First-principles data

NaTaSe$_2$ (P6$_3$/mmc, hexagonal) by HSEsol => calculated minimum direct band gap 1.73 eV, crystal density 7.68 g/cm^3, decomposition energy ΔE$_d$ (compound minus competing phases) -23 meV per atom
Mn$_2$PtO$_6$ (C2/m, monoclinic) by DFT (LDA) => calculated minimum direct band gap 0.34 eV
LiBF4 (Cmcm) by DFT (r2SCAN) => calculated minimum direct band gap 9.82 eV
NaSrCu$_2$F$_7$ (C2/c, monoclinic) by hybrid DFT (HSE06) => calculated minimum direct band gap 4.50 eV
K$_2$MnVF$_6$ (R$\bar{3}$, rhombohedral) by hybrid DFT (HSE06) => calculated minimum direct band gap 3.58 eV
Rb$_2$LiVS$_4$ (Fddd, orthorhombic) by hybrid DFT (HSE06) => calculated minimum direct band gap 2.58 eV
Tl2CuBeF6 (P-1) by DFT (r2SCAN) => calculated minimum direct band gap 1.52 eV
K2ReBr2Cl4 (I4/mmm) by r2SCAN+rVV10 => calculated minimum direct band gap 1.88 eV
Sc$_3$C$_2$Cl (C2/m, monoclinic) by hybrid DFT (HSE06) => calculated minimum direct band gap 0.79 eV
In$_3$GaBr$_4$ (Pmma, orthorhombic) by hybrid DFT (HSE06) => calculated minimum direct band gap 1.63 eV
Cs$_3$BP$_2$ (Immm, orthorhombic) by hybrid DFT (HSE06) => calculated minimum direct band gap 2.32 eV
Tl$_2$MnF$_6$ (P4/nmm, tetragonal) by r2SCAN+U => calculated minimum direct band gap 1.41 eV